Calculated properties

hexagonal WSSe [P-6m2, no. 187], at the lattice parameters of ReSSe by PBE+D3(BJ) -> mean nearest-neighbour (NN) spacing 2.460 Å, mean bond length between the W site and its 6 nearest neighbours 2.460 Å
orthorhombic MgSc2V2Cd [Cmmm, no. 65], +2.4% biaxial strain in (001), no Poisson relaxation by PBEsol -> mean nearest-neighbour (NN) spacing 2.769 Å, shortest center-to-vertex distance in the V coordination polyhedron 2.562 Å, longest V–neighbour distance in the first coordination sphere 2.894 Å
ZrHf2TaSi8 [C222], on the lattice of ZrTi2TaSi8 by r2SCAN -> mean nearest-neighbour (NN) spacing 2.558 Å, mean bond length between the Hf site and its 14 nearest neighbours 2.877 Å
hexagonal tin carbide [P63mc, no. 186], sheared by +1.5% between the [1-100] and [11-20] axes by PBEsol -> mean nearest-neighbour (NN) spacing 2.175 Å, shortest center-to-vertex distance in the C coordination polyhedron 2.174 Å, longest C–neighbour distance in the first coordination sphere 2.184 Å
B2 LiHg, uniaxial [110] strain of +1.5%, laterally clamped by PBEsol -> mean nearest-neighbour (NN) spacing 2.835 Å, shortest center-to-vertex distance in the Li coordination polyhedron 2.835 Å, longest Li–neighbour distance in the first coordination sphere 2.863 Å
cubic SrNbO3 [Pm-3m, no. 221], at the lattice parameters of SrFeO3 by PBEsol -> mean nearest-neighbour (NN) spacing 2.055 Å, mean bond length between the Nb site and its 6 nearest neighbours 1.898 Å
MnFePt2 [P4/mmm], on the lattice of MnFeNi2 by PBE -> mean nearest-neighbour (NN) spacing 2.529 Å, mean bond length between the Pt site and its 12 nearest neighbours 2.562 Å
Ni3Sn2Sb2 [Cm], +3% biaxial strain in the (001) plane, other dimensions held by PBEsol -> mean nearest-neighbour (NN) spacing 2.620 Å, shortest center-to-vertex distance in the Ni coordination polyhedron 2.565 Å, longest Ni–neighbour distance in the first coordination sphere 2.908 Å
tetragonal Sr2PbSnF8 [P4mm, no. 99], at the lattice parameters of Ba2PbSnF8 by PBE+D3(BJ) -> mean nearest-neighbour (NN) spacing 2.320 Å, mean first-shell distance at the Sr site 2.792 Å
orthorhombic MnZnTiO4 [Imma, no. 74], uniaxial [001] strain of +1.5%, laterally clamped by PBE -> mean nearest-neighbour (NN) spacing 2.019 Å, shortest center-to-vertex distance in the O coordination polyhedron 2.000 Å, longest O–neighbour distance in the first coordination sphere 2.277 Å
monoclinic LiCrS2 [C2/m, no. 12], uniaxial [001] strain of +1%, laterally clamped by PBEsol -> mean nearest-neighbour (NN) spacing 2.424 Å, shortest center-to-vertex distance in the Li coordination polyhedron 2.554 Å, longest Li–neighbour distance in the first coordination sphere 2.582 Å
trigonal SnPtS4 [P3m1, no. 156], uniaxial [11-20] strain of -2.4%, laterally clamped by PBE+D3(BJ) -> mean nearest-neighbour (NN) spacing 2.465 Å, shortest center-to-vertex distance in the S coordination polyhedron 2.383 Å, longest S–neighbour distance in the first coordination sphere 2.567 Å